First-principles data

| Compound | Symmetry | Functional | RMS Fermi velocity v_F,rms [10⁵ m/s] |
|---|---|---|---|
| Ti3Rh5 | Pbam | r²SCAN | 3.19 |